First-principles data

When the Fe-Ni-Pt compound Fe$_5$NiPt$_4$ in No. 47 is calculated with r²SCAN, the site moments (Ni) is 0.85 μB.
When Mg$_{30}$CoAlO$_{32}$ (magnesium cobalt aluminum oxide) in No. 123 is calculated with r2SCAN+U, the site moments (Co) is 1.83 μB.
We ran r²SCAN on Zr3PdAl3Si2 in P-62m and found that its site moments (Zr) is 0.09 μB.
When CaAgCrCl6 in P-31c is calculated with r2SCAN+U, the site moments (Cr) is 2.77 μB.
When CsSr$_2$PuCl$_8$ (cesium strontium plutonium chloride) in No. 47 is calculated with r2SCAN+rVV10, the site moments (Pu) is 4.78 μB.
We ran r2SCAN+rVV10 on Rb$_4$Ac$_3$NpTe$_8$ (rubidium actinium neptunium telluride) in No. 166 and found that its site moments (Np) is 3.87 μB.
We ran r2SCAN+U on Cu2CoFe3(PO4)6 in R3 and found that its site moments (Co) is -3.01 μB.
We ran r2SCAN+U on KZn2NpCl8 in R-3, no. 148 and found that its site moments (Np) is 3.72 μB.
When CuMoF$_6$ (copper molybdenum fluoride) in No. 139 is calculated with r2SCAN+U, the site moments (Cu) is 0.81 μB and the site moments (Mo) is 1.11 μB.
When Mn$_3$FeAs$_4$ (manganese iron arsenide) in No. 10 is calculated with r²SCAN, the site moments (Fe) is 2.67 μB.
When the Mn-Rh-Ga compound MnRhGa in No. 194 is calculated with r²SCAN, the site moments (Mn) is 3.82 μB, the site moments (Rh) is 0.15 μB and the site moments (Ga) is -0.07 μB.
When the Fe-Ni compound FeNi$_7$ in No. 225 is calculated with r²SCAN, the site moments (Fe) is 3.13 μB.
We ran r²SCAN on Sr$_4$GaP (strontium gallium phosphide) in No. 65 and found that its site moments (Ga) is -0.12 μB and its site moments (P) is 0.03 μB.
When AcNb6Cl18 in R-3 is calculated with r2SCAN+rVV10, the site moments (Nb) is 0.07 μB.
We ran r²SCAN on CuAuF$_6$ (copper gold fluoride) in No. 148 and found that its site moments (Cu) is 0.96 μB and its site moments (Au) is -0.72 μB.
When VNi6Ir in Amm2 is calculated with r²SCAN, the site moments (V) is -0.48 μB and the site moments (Ir) is 0.32 μB.
When CrAsSe$_3$ in No. 62 is calculated with r2SCAN+rVV10, the site moments (Cr) is 2.88 μB and the site moments (As) is 0.04 μB.
When TaRu$_2$Te$_6$ (tantalum ruthenium telluride) in No. 12 is calculated with r2SCAN+rVV10, the site moments (Ru) is 0.06 μB and the site moments (Ta) is 0.12 μB.
We ran r²SCAN on the Ca-Mg-Zn compound Ca$_4$MgZn in No. 216 and found that its site moments (Zn) is 0.05 μB.
When CmF$_3$ in No. 194 is calculated with r²SCAN, the site moments (Cm) is 6.47 μB.
When Na2CdInO4 in P2/m is calculated with r²SCAN, the site moments (Cd) is 0.11 μB.
When Ni3Pt in P63/mmc is calculated with r²SCAN, the site moments (Ni) is 0.88 μB and the site moments (Pt) is 0.37 μB.
When the Co-Ga compound Co$_3$Ga in No. 71 is calculated with r²SCAN, the site moments (Ga) is -0.04 μB.
We ran r²SCAN on FeCoPd2 in P4/mmm and found that its site moments (Fe) is 3.37 μB, its site moments (Co) is 2.12 μB and its site moments (Pd) is 0.38 μB.